Simulation summary

Formula, Symmetry, System, experiment, Functional, Result
rock-salt TiC, Fm-3m, -, "shear modulus = 193 GPa (298 K), Young's modulus = 451 GPa (NaCl type, 298 K), C11 = 500 GPa (cubic, single crystal, 298 K), C12 = 113 GPa (NaCl structure), C44 = 178 GPa (halite, single crystal)", DFT-PBEsol, electronic DOS in a window of about ±0.2 eV centered on the Fermi energy 0.150 states/eV per atom; Hill-averaged shear modulus GH 189.1 GPa; polycrystalline Young's modulus (Hill) 459.5 GPa; C11 559.1 GPa; C12 123.5 GPa; C44 172.1 GPa
AlB2-type YB2, -, at a pressure of 12 GPa, -, DFT-PBE, electronic DOS in a window of about ±0.2 eV centered on the Fermi energy 0.327 states/eV per atom; average Fermi velocity 5.944 10⁵ m/s
NbTiC, P3m1, -, -, DFT-r2SCAN, "electronic DOS in a window of about ±0.2 eV centered on the Fermi energy 0.943 states/eV per atom; average Fermi velocity 2.703 10⁵ m/s; Drude plasma energy ħω_p averaged over directions 4.267 eV; ħω_p,ab 4.296 eV; c-axis unscreened plasma energy 4.208 eV; orientation-averaged ρλ product 8.342 10⁻¹⁶ Ω m²"
Rh2CaP2, I4/mmm, with the lattice vectors of BaRh2P2, -, DFT-PBEsol, "electronic DOS in a window of about ±0.2 eV centered on the Fermi energy 0.557 states/eV per atom; Drude plasma energy ħω_p averaged over directions 4.210 eV; ħω_p,ab 4.132 eV; c-axis unscreened plasma energy 4.363 eV; orientation-averaged ρλ product 14.68 10⁻¹⁶ Ω m²; in-plane ρ0 × λ (⊥ c) 14.66 10⁻¹⁶ Ω m²"
epsilon-TiH2, I4/mmm, -, -, DFT (LDA), electronic DOS in a window of about ±0.2 eV centered on the Fermi energy 0.442 states/eV per atom; Hill-averaged shear modulus GH 18.24 GPa; polycrystalline Young's modulus (Hill) 52.69 GPa; C11 222.1 GPa; C12 128.6 GPa; C13 147.9 GPa
TaMoC2, P-3m1, -, -, DFT (LDA), electronic DOS in a window of about ±0.2 eV centered on the Fermi energy 0.559 states/eV per atom; average Fermi velocity 3.960 10⁵ m/s
B2 HfRu, Pm-3m, -, -, PBEsol+SOC, electronic DOS in a window of about ±0.2 eV centered on the Fermi energy 0.232 states/eV per atom; average Fermi velocity 7.165 10⁵ m/s
AlRu2Mo3, P4/mmm, with the lattice vectors of Ta3Ru2Al, -, DFT-PBEsol, "electronic DOS in a window of about ±0.2 eV centered on the Fermi energy 1.093 states/eV per atom; Drude plasma energy ħω_p averaged over directions 4.509 eV; ħω_p,ab 5.306 eV; c-axis unscreened plasma energy 2.167 eV; orientation-averaged ρλ product 8.817 10⁻¹⁶ Ω m²; in-plane ρ0 × λ (⊥ c) 6.322 10⁻¹⁶ Ω m²"